Computed values

[r2SCAN+U] Cs3SrPu2O9 in Cm: average volume per atom = 17.9 Å³/atom
[r2SCAN+U] K2PbNiF6 in Pmmn: average volume per atom = 16.8 Å³/atom
[r2SCAN] CaIrZn3 in Cmcm: average volume per atom = 18.0 Å³/atom
[r2SCAN] Au2In2Bi in Cmc21: average volume per atom = 23.7 Å³/atom
[r2SCAN+rVV10] Th5Bi3 in P63/mcm: average volume per atom = 31.8 Å³/atom
[r2SCAN+U] Ba3Ce2O5F2 in I4/mmm: average volume per atom = 20.1 Å³/atom
[r2SCAN] Sc6Pt5 in Immm: average volume per atom = 18.8 Å³/atom
[r2SCAN] La8Au2Ga in C2/m: average volume per atom = 31.3 Å³/atom